ordered AgAl0.5Ga0.5S2 (I-4), neutral Ga-site vacancy (VGa), 32-atom host supercell by r2SCAN meta-GGA => average nearest-neighbor outward relaxation at the defect site -0.009 angstrom, max. displacement of host atoms 0.267 angstrom
ordered W0.25Mo0.75S0.25Te1.75 (P3m1) by DFT-LDA (remark: doubtful: it includes the strain energy of another functional's geometry) => E_f -0.3 eV per atom
VSnS2Se2 (Pm) by PBE+D3(BJ) => average layer spacing d_avg 5.697 angstrom
MoSeTe (P63mc), two-dimensional structure, 3 ML by HSE06@PBE (remark: doubtful: the step to a band edge, which was taken from another method's bands, may not hold here) => electron affinity χ 3.1 eV